Within DFT-r2SCAN, UVB4 (Pbam) is found to have a nearest neighbours (B–B) of 1.73 Å, a nearest neighbours (V–B) of 2.32 Å and a nearest neighbours (U–B) of 2.63 Å.
K2LiSrBr5 (Cmc21, #36) was studied in r2SCAN+rVV10 shifted to the HSE06 gap, where its onset of direct absorption at 1 per μm equals 5.63 eV, its calculated onset above band gap equals 0.10 eV, its onset of direct absorption at 10 per μm equals 6.58 eV, its direct absorption at 589 nm equals 0.00 per μm and its efficiency of an ideal solar cell 0.5 μm thick by direct absorption equals 0.0 %.
Within DFT-r2SCAN, YHf3Zr2N6 (C2/m, #12) is found to have an absorption of a small sphere in water (400 to 700 nm) of 56 μm²/μm³ and an absorption of a small sphere in water (700 to 1350 nm) of 2.0 μm²/μm³.
Zr3Cu4 (I4/mmm, #139) was studied in DFT-r2SCAN, where its mean interband ε2 from 800 to 2500 nm equals 25.
Within DFT-r2SCAN, Y3Mg3Ir2Cu (P-62m) is found to have a colour CIELAB (L*) of 81, a colour CIELAB (a*) of -2, a colour CIELAB (b*) of 2 and a colour CIELAB (C*) of 3.
Cs4Mg3F10 (Cmce, #64) was studied in DFT-r2SCAN, where its energy above hull equals 0.0 meV/atom, its cohesive energy equals 4.42 eV/atom and its density equals 4.34 g/cm³.
CrMnB3 (Cmcm, #63) was studied in DFT-r2SCAN, where its mean Bader charge (Cr) equals 1.13 e, its mean Bader charge (Mn) equals 0.72 e and its mean Bader charge (B) equals -0.61 e.
KCo5Se8 (C2/m, #12) was studied in DFT-HSE06, where its calculated least direct gap equals 0.96 eV, its calculated band gap with spin-orbit coupling equals 0.46 eV and its calculated least direct gap with spin-orbit coupling equals 0.89 eV.
Within DFT-r2SCAN, Y10Sn4C3 (I4/mmm, #139) is found to have a bulk modulus of 79 GPa.
SrZnV2O7 (P21/c) was studied in DFT-r2SCAN, where its mean electron effective mass equals 4.00 electron masses.
Within DFT-r2SCAN, Y3AgAl3Si2 (P-62m, #189) is found to have an interband ε2 (3 eV) of 18 and an interband ε2 (5 eV) of 7.0.
Nb2Au (I4/mmm, #139) was studied in DFT-r2SCAN, where its plasma frequency equals 6.08 eV, its rms Fermi velocity equals 6.64 ×10⁵ m/s, its resistivity times mean free path equals 9.42 ×10⁻¹⁶ Ω m², its lowest plasma frequency equals 5.59 eV, its highest plasma frequency equals 6.31 eV and its resistivity times mean free path along best axis equals 8.21 ×10⁻¹⁶ Ω m².